Calculated properties

Task: estimate the r2SCAN result for Sc4Pt3Zn intermetallic in R-3m, no. 166.
Answer: V/N 18 Å3/atom

Task: estimate the PBE0 result for barium strontium titanium oxide (Ba8Sr23TiO32) in Pmmm, no. 47.
Answer: formation energy -2.7 eV per atom

Q: What does r2SCAN give for CaIrSn intermetallic in Pnma, no. 62?
A: The formation energy is -0.6 eV per atom.

Task: estimate the PBE0 result for Pb8SnGe7F48 in P-1.
Answer: magnetization M 0.0 μB/atom

Task: estimate the HSE06 result for barium strontium molybdenum oxide (Ba3SrMo4O16) in P1, no. 1.
Answer: calculated band gap with SOC 5.64 eV, crystallographic density Dx 4.82 g cm⁻³ and energy relative to the most stable decomposition products 5 meV atom⁻¹

Task: estimate the r2SCAN result for strontium lutetium oxide (Sr3Lu4O9) in R3, no. 146.
Answer: G 57 GPa and modulus of elasticity in tension 150 GPa

Task: estimate the LDA result for Pd2AuSn2 in P3m1.
Answer: crystallographic density Dx 11.53 g cm⁻³, energy relative to the most stable decomposition products 48 meV atom⁻¹ and DOS(EF) 0.30 per eV per atom

Task: estimate the r2SCAN+rVV10 result for potassium barium arsenide (KBa2As5) in Cmc2_1, no. 36.
Answer: V/N 30 Å3/atom

Task: estimate the r2SCAN result for lead iridium oxide (Pb6IrO12) in R-3, no. 148.
Answer: crystallographic density Dx 10.11 g cm⁻³, energy relative to the most stable decomposition products 62 meV atom⁻¹, cohesive energy 4.06 eV per atom and DOS(EF) 0.30 per eV per atom

Task: estimate the r2SCAN result for La2MgNi9 intermetallic in R3m, no. 160.
Answer: crystallographic density Dx 8.04 g cm⁻³, energy relative to the most stable decomposition products 4 meV atom⁻¹, cohesive energy 4.52 eV per atom and DOS(EF) 0.72 per eV per atom

When CdS (P63mc) is measured, the ionisation energy is 7.21 eV and the electron affinity is 4.5 eV (approximate value).
Q: What does r2SCAN+rVV10 give for the (10-10) surface of wurtzite CdS in P63mc (atoms: as cut)?
A: The ionization potential (semilocal DFT) is 5.46 eV and the electron affinity Eea calculated with a semilocal XC functional is 3.81 eV.

Q: What does r2SCAN give for chalcopyrite In0.5Al0.5As?
A: The formation energy is -0.5 eV per atom.

Task: estimate the r2SCAN+rVV10 result for Cs3In2I7 in C2/m.
Answer: V/N 50 Å3/atom

In the lab, Al2S3 (P61) shows a band gap of 4.1 eV.
Q: What does GW (G₀W₀@r2SCAN) give for aluminum sulfide (Al2S3) in R-3c, no. 167 (start: r²SCAN)?
A: The calculated energy band gap is 3.9 eV.

Q: What does r2SCAN+rVV10 give for BeCdSi2P4 in I-42m, no. 121?
A: The calculated energy band gap is 1.0 eV.

Q: What does r2SCAN give for the (110) surface of Cu2ZrIn in Fm-3m?
A: The work function is 4.5 eV.